| crystal | system | method | remark | E<sub>vac</sub>(P+ face) − E<sub>vac</sub>(P− face) [eV] |
|---|---|---|---|---|
| a free-standing (101) film of 8 cation layers cut from polar orthorhombic (Pca21) HfO2 | polar axis c, 1×2 cell, with 3 × (OH⁻ added on the positive face and H⁺ added on the negative face) per 73 Å² cell | r2SCAN on r2SCAN+rVV10 geometries | not checked against measurements; sensitive to the arrangement of H | 0.83 |
| free-standing wz-AlN(0001) (bulk space group P6_3mc, thickness of 6 cation layers) | 2×2 cell, with 2 × (NH2⁻ added on the positive face and H⁺ added on the negative face) per 33 Å² cell | LDA on r2SCAN+rVV10 geometries | not checked against measurements; unsure, as the film's gap is nearly or fully closed in r2SCAN+rVV10; sensitive to the arrangement of H | -3.18 |
| slab model of the orthorhombic Pca21 ZrO<sub>2</sub> (001) surface (free-standing, 6 cation layers) | polar axis c, with 1 × (O replaced by NH) on each face per 27 Å² cell, faces named by its polarization as cut | LDA on r2SCAN+rVV10 geometries | not checked against measurements; the film left that phase as it relaxed, and what it became depends on the search; sensitive to the arrangement of H | 0.00 |
| slab model of the orthorhombic Pca21 Hf<sub>0.5</sub>Zr<sub>0.5</sub>O<sub>2</sub> (001) surface (free-standing, 6 cation layers) | polar axis c, Hf and Zr in alternate planes, with 1 H2O taken up on each face and 1 × (H⁺ taken off on the positive face and H⁺ added on the negative face) per 26 Å² cell | r2SCAN on r2SCAN+rVV10 geometries | not checked against measurements; sensitive to the arrangement of H | 1.07 |
| free-standing wz-ZnO(0001) (bulk space group P6_3mc, thickness of 4 cation layers) | 2×2 cell, with 2 × (OH⁻ added on the positive face and H⁺ added on the negative face) per 36 Å² cell | r2SCAN on r2SCAN+rVV10 geometries | not checked against measurements; sensitive to the arrangement of H | -0.74 |